{"compound": "amorphous SiO2 with 4.1 OH per nm²", "system": "inhibitor layer of aniline (bound by aniline + OH* → C6H6N* + H2O), 1.45 nm² cell", "method": "ωB97M-V//r2SCAN+rVV10", "remark": "r2SCAN+rVV10 missed its lab check on layers' densities and losses; one patch of a glass that a learned potential made; the full layer is unfavourable at 200 °C and 100 Pa; the slab has a lower form; this layer may not form", "saturation coverage θ_sat (filled until no sites remain or further molecules gain over 0.5 eV less than the first) [molecules per nm²]": 3.4}
{"compound": "non-crystalline Si3N4 with 4.3 surface NH2 and 4.3 surface NH per square nanometer", "system": "inhibitor layer of 1,2,4-triazole (bound by triazole + NH2* → C2H2N3* + NH3), 1.16 nm² periodic slab model", "method": "optB88-vdW//r2SCAN+rVV10", "remark": "r2SCAN+rVV10 missed its lab check on layers' densities and losses; one patch of a glass that a learned potential made; the slab has a lower form; this layer may not form", "saturation coverage θ_sat (filled until no sites remain or further molecules gain over 0.6 eV less than the first) [molecules per nm²]": 3.4}
{"compound": "bare Mo(110) slab", "system": "inhibitor layer of octylphosphonic acid (bound by OctPO3H2 → PC8H18O3* + ½ H2), 1.54 nm² periodic slab model", "method": "RPBE//r2SCAN+rVV10", "remark": "r2SCAN+rVV10 missed its lab check on layers' densities and losses", "saturation coverage θ_sat (filled until no sites remain or further molecules gain over 2.0 eV less than the first) [molecules per nm²]": 4.6}
{"compound": "bare W(110)", "system": "inhibitor layer of C6H6 (bound by C6H6 → C6H5* + ½ H2), 1.48 nm² cell", "method": "r2SCAN+rVV10", "remark": "this method missed its lab check on layers' densities and losses", "saturation coverage θ_sat (filled until no sites remain or further molecules gain over 2.0 eV less than the first) [molecules per nm²]": 2.7}
{"compound": "amorphous Al2O3 with 7.2 OH per nm²", "system": "inhibitor layer of butylphosphonic acid (bound by BuPO3H2 + OH* → PC4H10O3* + H2O), 1.11 nm² cell", "method": "ωB97M-V//r2SCAN+rVV10", "remark": "r2SCAN+rVV10 missed its lab check on layers' densities and losses; one patch of a glass that a learned potential made; the slab has a lower form", "saturation coverage θ_sat (filled until no sites remain or further molecules gain over 1.2 eV less than the first) [molecules per nm²]": 5.4}
{"compound": "amorphous WO3 with 4.1 OH per nm² (a model of tungsten's native oxide)", "system": "inhibitor layer of bis(dimethylamino)dimethylsilane (bound by SiMe2(NMe2)2 + 2 H* → SiC4H13N* + C2H7N), 1.46 nm² cell", "method": "ωB97M-V//r2SCAN+rVV10", "remark": "r2SCAN+rVV10 missed its lab check on layers' densities and losses; one patch of a glass that a learned potential made; the first product reacted further", "saturation coverage θ_sat (filled until no sites remain or further molecules gain over 1.1 eV less than the first) [molecules per nm²]": 2.0}
{"compound": "hydroxylated wurtzite ZnO(0001), with 5.6 bridging OH per nm²", "system": "inhibitor layer of butanethiol (bound by BuSH + OH* → C4H9S* + H2O), 1.44 nm² cell", "method": "optB88-vdW//r2SCAN+rVV10", "remark": "r2SCAN+rVV10 missed its lab check on layers' densities and losses", "saturation coverage θ_sat (filled until no sites remain or further molecules gain over 1.0 eV less than the first) [molecules per nm²]": 5.5}
{"compound": "(0001) face of ruthenium with atomic oxygen adsorbed in one of every four hcp hollows (2×2 periodicity)", "system": "inhibitor layer of aniline (bound by aniline → C6H6N* + ½ H2), 1.76 nm² periodic slab model", "method": "optB88-vdW//r2SCAN+rVV10", "remark": "r2SCAN+rVV10 missed its lab check on layers' densities and losses", "saturation coverage θ_sat (filled until no sites remain or further molecules gain over 0.6 eV less than the first) [molecules per nm²]": 4.0}
{"compound": "OH-terminated a-MoO3 (4.1 OH/nm²) as a model for molybdenum native oxide", "system": "inhibitor layer of butylphosphonic acid (bound by BuPO3H2 + OH* → PC4H10O3* + H2O), 1.46 nm² periodic slab model", "method": "optB88-vdW//r2SCAN+rVV10", "remark": "r2SCAN+rVV10 missed its lab check on layers' densities and losses; one patch of a glass that a learned potential made; sensitive to the site; some protons have moved", "saturation coverage θ_sat (filled until no sites remain or further molecules gain over 0.5 eV less than the first) [molecules per nm²]": 3.4}
{"compound": "disordered RuO2 on Ru(0001) with an OH density of 3.8 nm⁻² (ruthenium native-oxide model)", "system": "inhibitor layer of acetylacetone (enol) (bound by Hacac + OH* → C5H7O2* + H2O), 1.57 nm² periodic slab model", "method": "optB88-vdW//r2SCAN+rVV10", "remark": "r2SCAN+rVV10 missed its lab check on layers' densities and losses; its electronic state is in doubt; one patch of a glass that a learned potential made; sensitive to the site", "saturation coverage θ_sat (filled until no sites remain or further molecules gain over 1.2 eV less than the first) [molecules per nm²]": 2.5}
{"compound": "amorphous HfO2 with 6.7 OH per nm²", "system": "inhibitor layer of diethyl sulfide (bound by Et2S → Et2S*), 1.19 nm² cell", "method": "HSE06-D3(BJ)//r2SCAN+rVV10", "remark": "r2SCAN+rVV10 missed its lab check on layers' densities and losses; one patch of a glass that a learned potential made; this layer may not form", "saturation coverage θ_sat (filled until no sites remain or further molecules gain over 0.5 eV less than the first) [molecules per nm²]": 0.8}
{"compound": "bare TiSi2(001) in the C54 phase", "system": "inhibitor layer of bis(dimethylamino)dimethylsilane (bound by SiMe2(NMe2)2 → SiC4H12N* + C2H6N*), 1.57 nm² periodic slab model", "method": "RPBE//r2SCAN+rVV10", "remark": "r2SCAN+rVV10 missed its lab check on layers' densities and losses; the slab has a lower form", "saturation coverage θ_sat (filled until no sites remain or further molecules gain over 0.6 eV less than the first) [molecules per nm²]": 1.3}
{"compound": "bare Cu(111) slab", "system": "inhibitor layer of butanethiol (bound by BuSH → C4H9S* + ½ H2), 1.48 nm² periodic slab model", "method": "rev-vdW-DF2//r2SCAN+rVV10", "remark": "r2SCAN+rVV10 missed its lab check on layers' densities and losses", "saturation coverage θ_sat (filled until no sites remain or further molecules gain over 1.1 eV less than the first) [molecules per nm²]": 6.1}
{"compound": "hydroxylated monoclinic ZrO2(-111), with 4.5 bridging OH per nm²", "system": "inhibitor layer of ethanol (bound by EtOH + OH* → C2H5O* + H2O), 1.33 nm² cell", "method": "ωB97M-V//r2SCAN+rVV10", "remark": "r2SCAN+rVV10 missed its lab check on layers' densities and losses", "saturation coverage θ_sat (filled until no sites remain or further molecules gain over 0.8 eV less than the first) [molecules per nm²]": 4.5}
{"compound": "H-covered Si0.5Ge0.5(100)-(2×1) in which both atoms of every dimer carry one H each", "system": "inhibitor layer of (dimethylamino)trimethylsilane (bound by SiMe3(NMe2) + H* → SiC3H9* + C2H7N), 1.22 nm² periodic slab model", "method": "ωB97M-V//r2SCAN+rVV10", "remark": "r2SCAN+rVV10 missed its lab check on layers' densities and losses; this layer may not form", "saturation coverage θ_sat (filled until no sites remain or further molecules gain over 0.5 eV less than the first) [molecules per nm²]": 3.3}
{"compound": "TiN (100), bare", "system": "inhibitor layer of trimethylamine (bound by NMe3 → C3H8N* + ½ H2), 1.78 nm² periodic slab model", "method": "optB88-vdW//r2SCAN+rVV10", "remark": "r2SCAN+rVV10 missed its lab check on layers' densities and losses; its electronic state is in doubt; this layer may not form", "saturation coverage θ_sat (filled until no sites remain or further molecules gain over 0.5 eV less than the first) [molecules per nm²]": 2.8}